Simulation summary

compound	system	method	remark	result
a-SiO2 with OH coverage of 4.1 nm⁻²	O atom (in C2F3O2; bonded to C, and to Si of the surface) of the adsorbed product of the step OH* + CF3COOH → O2CCF3* + H2O, adsorbate coverage of 0.69 per nm²	r2SCAN ΔSCF on r2SCAN+rVV10 geometries	its lab check passed, but had no case like this; one small patch, and a learned potential made the glass; the surface is metastable, as it has a lower form; the product may have lower forms	oxygen 1s ionisation energy referred to the adsorbate-free surface's vacuum level after calibration against a single measured line 539.82 eV; O 1s binding energy shift relative to the substrate peak 1.61 eV; O 1s CLS in the initial-state approximation, relative to the substrate peak 1.44 eV; final-state contribution to the O 1s core-level shift relative to the substrate peak 0.17 eV
a-Al2O3 with OH coverage of 7.2 nm⁻²	surface O atom (bonded to H and 2 Al; donating an H bond to O; 3.4 Å below the adsorbate-free surface's top heavy atom) beside reacted HF (split into F (on Al) and H (on O)), adsorbate coverage of 0.90 per nm²	PBEsol ΔSCF on r2SCAN+rVV10 geometries	its lab check passed, but had no case like this; one small patch, and a learned potential made the glass; the surface is metastable, as it has a lower form; other products may be lower	oxygen 1s ionisation energy referred to the adsorbate-free surface's vacuum level after calibration against a single measured line 537.03 eV; O 1s binding energy shift relative to the substrate peak 0.99 eV